Calculated properties

Within r2SCAN+rVV10, Sc(SCN)S in P21/m is found to have an E_hull (compound itself excluded from the hull) of 175 meV atom⁻¹.
BaMn2Sb2 in I4/mmm was studied in r2SCAN+rVV10, where its m*_DOS,e equals 0.63 m_e, its electron effective mass in the lightest direction equals 0.27 m_e, its electron effective mass in the heaviest direction equals 0.97 m_e, its energy separation to the next conduction band at the CBM equals 0.40 eV, its valence-band DOS effective mass equals 2.06 m_e and its hole effective mass in the lightest direction equals 0.37 m_e.
Within r²SCAN, Li2PdPt in Imm2 is found to have a magnetic moment per atom of 0.00 μB/atom.
Within r²SCAN, ScNbGaC in P63mc is found to have a formation enthalpy of -0.68 eV atom⁻¹.